First-principles data

Within r²SCAN shifted to the HSE06 gap, tetragonal Ga1 Ge1 Re1 (space group I4mm) is found to have a refractive index at 589 nm (across c) of 4.73 and a refractive index at 589 nm (along c) of 5.72. tetragonal Mo4 V4 W1 (space group I4/mmm) was studied in DFT (r2SCAN), where its plasma frequency equals 6.67 eV, its rms Fermi velocity equals 6.18 ×10⁵ m/s, its resistivity times mean free path equals 7.29 ×10⁻¹⁶ Ω m², its lowest plasma frequency equals 6.30 eV, its highest plasma frequency equals 7.36 eV and its resistivity times mean free path along best axis equals 6.19 ×10⁻¹⁶ Ω m². orthorhombic Pd1 Rb2 Rh2 S4 (space group Fmmm) was studied in r²SCAN shifted to the HSE06 gap, where its calculated onset above band gap equals 0.06 eV, its onset of direct absorption at 10 per μm equals 1.36 eV, its direct absorption at 589 nm equals 1.6 per μm and its efficiency of an ideal solar cell 0.5 μm thick by direct absorption equals 30.4 %. monoclinic As1 Ga1 O3 (space group Cm) was studied in DFT (r2SCAN), where its quadrupole coupling size (As) equals 215 MHz and its highest NQR line (As) equals 108 MHz. Within hybrid DFT (HSE06), trigonal Br6 K1 Np1 V1 (space group P$\bar{3}$1c) is found to have a calculated band gap of 3.75 eV. tetragonal As3 Be4 Fr1 (space group P4/mmm) was studied in DFT (r2SCAN), where its energy above hull equals 0.0 meV/atom, its density equals 5.21 g/cm³ and its formation energy with spin-orbit coupling equals -0.326 eV/atom. orthorhombic Rh4 Si1 Ti3 (space group Pmma) was studied in DFT (r2SCAN), where its calculated band gap equals 0.00 eV. rhombohedral B1 S2 Tl1 (space group R$\bar{3}$c) was studied in r²SCAN+rVV10, where its field gradient Vzz (Tl) equals 4.11 ×10²¹ V/m², its field gradient's asymmetry (Tl) equals 0.01, its field gradient Vzz (B) equals 2.33 ×10²¹ V/m², its field gradient's asymmetry (B) equals 0.34, its quadrupole coupling size (B) equals 2.29 MHz and its highest NQR line (B) equals 1.17 MHz. TlPH2Se2 (space group C2/m) was studied in r²SCAN+rVV10, where its quadrupole coupling size (H) equals 0.111 MHz and its highest NQR line (H) equals 0.084 MHz. Within hybrid DFT (HSE06), monoclinic Ac2 Np1 O8 Rb1 (space group P2/m) is found to have a calculated least direct gap of 2.22 eV, a calculated band gap with spin-orbit coupling of 2.06 eV and a calculated least direct gap with spin-orbit coupling of 2.07 eV. Within DFT (r2SCAN), monoclinic Ca1 Ni1 O1 Te1 (space group P2$_1$/m) is found to have an electron density of states mass of 3.9 m_e, an effective density of conduction states at 300 K of 1.9e+20 per cm³, a distance to the next conduction band of its spin of 0.00 eV, a hole mass of 0.74 m_e, a hole density of states mass of 1.1 m_e and an effective density of valence states at 300 K of 3e+19 per cm³. Within DFT (r2SCAN), LaEu3Al8 (space group R3m) is found to have a mean Bader charge (La) of 1.10 e, a mean Bader charge (Eu) of 1.06 e and a mean Bader charge (Al) of -0.54 e. Mg2ZnMoN4 (space group I-42m) was studied in DFT (r2SCAN), where its gap slope with pressure equals 12.2 meV/GPa, its calculated gap slope with log volume equals -1.70 eV, its calculated least direct gap slope with log volume equals -1.80 eV and its hydrostatic bulk modulus equals 140 GPa. Within DFT (r2SCAN), orthorhombic Ag1 Be1 F5 Sr1 (space group Cmcm) is found to have a mean Bader basin volume (Ag) of 23.1 Å³, a mean Bader basin volume (Sr) of 17.2 Å³, a mean Bader basin volume (Be) of 1.3 Å³ and a mean Bader basin volume (F) of 16.3 Å³. CaAu6Al3 (space group P1) was studied in DFT (r2SCAN), where its resistivity times mean free path along worst axis equals 18.8 ×10⁻¹⁶ Ω m². hexagonal Co2 Ga3 Ru1 Zr3 (space group P$\bar{6}$2m) was studied in DFT (r2SCAN), where its colour CIELAB (L*) equals 77, its colour CIELAB (a*) equals -1, its colour CIELAB (b*) equals 1 and its colour CIELAB (C*) equals 1. Within DFT (r2SCAN), monoclinic Cs1 F6 Rb2 Zn1 (space group P2$_1$/c) is found to have a formation energy of -2.58 eV per atom. LiHfIrSi (space group F-43m) was studied in DFT (r2SCAN), where its formation energy equals -0.87 eV per atom. Hf3Pt2CuZn3 (space group P-62m) was studied in DFT (r2SCAN), where its states at Fermi level with spin-orbit coupling equals 0.61 per eV per atom and its cohesive energy with spin-orbit coupling equals 4.77 eV/atom. monoclinic Fe1 Mg1 Y3 (space group C2/m) was studied in DFT (r2SCAN), where its plasma frequency equals 1.70 eV, its rms Fermi velocity equals 1.91 ×10⁵ m/s, its resistivity times mean free path equals 36.5 ×10⁻¹⁶ Ω m², its lowest plasma frequency equals 1.53 eV, its highest plasma frequency equals 1.85 eV and its resistivity times mean free path along best axis equals 31.2 ×10⁻¹⁶ Ω m². Within DFT (r2SCAN), tetragonal Hf1 In1 N1 Ti2 (space group P4/mmm) (remark: metallic, and in good metals electrons carry most of the heat) is found to have a bulk over shear modulus of 2.54, a longitudinal sound speed of 5.29 km/s, a transverse sound speed of 2.69 km/s, a mean sound speed of 3.01 km/s, a Debye temperature of 358 K and a minimum lattice thermal conductivity of 0.95 W/(m K). Within DFT (r2SCAN), tetragonal Cu1 Pd12 Sc3 (space group P4/mmm) is found to have a states at the Fermi level of 0.82 per eV per atom. Within DFT (r2SCAN), cubic ThB$_{12}$ (thorium dodecaboride) (space group Fm$\bar{3}$m) is found to have a states at the Fermi level per eV per atom of its element (Th 6d) of 0.21, a states at the Fermi level per eV per atom of its element (Th 5f) of 0.28 and a states at the Fermi level per eV per atom of its element (B 2p) of 0.085. monoclinic Ba5 P1 Sb2 (space group C2/c) was studied in r²SCAN+rVV10, where its net spin moment (with spin-orbit coupling) equals 0.98 μB per formula unit. hexagonal Al1 Co3 Sc2 (space group P6$_3$/mmc) was studied in DFT (r2SCAN), where its width of hyperbolic range equals 0.00 eV and its mean interband ε2 from 800 to 2500 nm equals 46. NH4BPO4F (space group P213) was studied in DFT (r2SCAN), where its calculated band gap equals 6.62 eV. Within r²SCAN+rVV10, monoclinic Cl3 Nb1 Se1 (space group P2/c) is found to have a mean Bader basin volume (Nb) of 12.1 Å³, a mean Bader basin volume (Se) of 27.9 Å³ and a mean Bader basin volume (Cl) of 27.6 Å³. monoclinic As1 Fe1 O5 Pa1 (space group C2/c) was studied in r²SCAN+U, where its mean electron effective mass equals 36.00 electron masses. orthorhombic Ba6 In1 Zn5 (space group Cmmm) was studied in DFT (r2SCAN), where its volume equals 34.8 Å³ per atom. cubic Cr1 Hf1 Zn4 (space group F$\bar{4}$3m) was studied in DFT (r2SCAN), where its plasma frequency equals 2.70 eV, its rms Fermi velocity equals 2.49 ×10⁵ m/s, its resistivity times mean free path equals 20.1 ×10⁻¹⁶ Ω m² and its spin polarisation of current equals -100 %. Ru2Rh3Pt4 (space group C2/m) was studied in DFT (r2SCAN), where its permittivity at 633 nm (ε1) equals -30 and its permittivity at 633 nm (ε2) equals 34. Within DFT (r2SCAN), tetragonal Ir1 La8 Rh5 (space group I$\bar{4}$) is found to have a plasma frequency of 2.24 eV, a rms Fermi velocity of 2.45 ×10⁵ m/s, a resistivity times mean free path of 27.2 ×10⁻¹⁶ Ω m², a lowest plasma frequency of 2.21 eV, a highest plasma frequency of 2.29 eV and a resistivity times mean free path along best axis of 26.0 ×10⁻¹⁶ Ω m².